Simulation summary

CAM-B3LYP run on LiNa2BiCl6 [R3] finished: computed minimum direct band gap = 7.880 eV
HSE06+D3(BJ) run on In2Ga2S3Se [R3m, no. 160], +2% biaxial strain in the (0001) plane finished: computed minimum direct band gap = 1.302 eV, energy relative to the unstrained structure = 6.631 meV atom⁻¹, mean in-plane stress (negative in compression) = 2.156 GPa
DFT-r2SCAN run on Ca4NSbTe [Cmcm, no. 63] finished: computed minimum direct band gap = 1.366 eV
DFT-HSE06 run on Al4PAs2Sb [Pmm2] finished: computed minimum direct band gap = 1.396 eV, hole conductivity effective mass (directional harmonic mean) = 0.343 m_e
mBJ run on titanium orthosilicate [Cmmm, no. 65] finished: computed minimum direct band gap = 2.179 eV
r2SCAN+rVV10 run on SrCa2O3 [P-3m1, no. 164] finished: computed minimum direct band gap = 4.176 eV
WC run on rutile tin dioxide [P42/mnm, no. 136], +3.6% biaxial strain in the (110) plane, other dimensions held finished: computed minimum direct band gap = 0.194 eV [experiment: unstrained SnO2 (rutile, P42/mnm): band gap = 3.7 eV]
evGW0@PBEsol run on Ag2InBS4 [I-4, no. 82], on the lattice of Ag2GaBS4 finished: computed minimum direct band gap = 2.420 eV
DFT-HSE06 run on MgHfN2 [R-3m], -1.5% uniaxial strain along [0001], other dimensions held finished: computed minimum direct band gap = 3.145 eV
DFT-HSE06 run on cubic zinc peroxide finished: computed minimum direct band gap = 4.630 eV
DFT (LDA) run on Mg4TeSe3 [Pm-3m], -1% biaxial strain in the (111) plane finished: computed minimum direct band gap = 1.069 eV
HSE06+D3(BJ) run on Cu2SnCl6 [R3, no. 146], -1.5% biaxial strain in the (0001) plane finished: computed minimum direct band gap = 2.413 eV, energy relative to the unstrained structure = 2.269 meV atom⁻¹, mean in-plane stress (negative in compression) = -1.121 GPa
DFT-HSE06 run on PbCdSnS3 [P3m1, no. 156] finished: computed minimum direct band gap = 0.936 eV
DFT-HSE06 run on LiTiPtTl [F-43m, no. 216] finished: computed minimum direct band gap = 1.840 eV, hole conductivity effective mass (directional harmonic mean) = 0.787 m_e
HSEsol+SOC run on CdPbGeO4 [Pmc21, no. 26], +0.8% biaxial strain in the (100) plane (remark: doubtful) finished: computed minimum direct band gap = 0.385 eV
DFT-HSE06 run on GaAlN2 [P4/nmm, no. 129], at 8 GPa finished: computed minimum direct band gap = 3.939 eV
DD-PBE0+SOC run on BiP3O4F4 [P1, no. 1] finished: computed minimum direct band gap = 4.921 eV
r2SCAN+SOC run on MgGaAlSeS2Te [P1, no. 1] finished: computed minimum direct band gap = 2.537 eV
DFT-r2SCAN run on AgZn2AlS4 [I-42m], on the lattice of NaZn2AlS4 finished: computed minimum direct band gap = 2.229 eV
DFT-HSE06 run on yttrium borate [Pnma, no. 62] finished: computed minimum direct band gap = 5.798 eV
rev-vdW-DF2 run on SiSSe [Cmmm, no. 65], at 8 GPa finished: computed minimum direct band gap = 1.274 eV
DFT-HSE06 run on Mg3ZnO4 [P-43m], at 4 GPa finished: computed minimum direct band gap = 4.483 eV
vdW-DF-cx run on RbSnInBr4Cl2 [C2, no. 5], -1.6% biaxial strain in the (001) plane finished: computed minimum direct band gap = 2.368 eV
DD-RSH-CAM run on LaAlH6 [Fm-3m, no. 225] finished: computed minimum direct band gap = 4.993 eV
DD-r2SCANH run on BaSrMgMoO6 [F-43m, no. 216], at 15 GPa finished: computed minimum direct band gap = 4.368 eV
DFT-HSE06 run on SrAg2SiS4 [I222], on the lattice of BaAg2SiS4 finished: computed minimum direct band gap = 2.260 eV
DD-r2SCANH run on Mg2Si2P3As [C2, no. 5] finished: computed minimum direct band gap = 2.160 eV
HSEsol run on Sc7InN8 [I4/mmm] finished: computed minimum direct band gap = 1.139 eV
r2SCANh run on Pt2SSe [P-4m2], -3% uniaxial strain along [110], other dimensions held finished: computed minimum direct band gap = 1.286 eV
r2SCAN+rVV10 run on K2RhO2F [P-3m1] finished: computed minimum direct band gap = 2.102 eV
HLE17 run on Ge2TeSe4S2 [C2, no. 5], -3% uniaxial strain along [010] finished: computed minimum direct band gap = 0.789 eV
DFT-r2SCAN run on Al5NAs4 [Imm2, no. 44], on the lattice of Ga5NAs4 finished: computed minimum direct band gap = 0.501 eV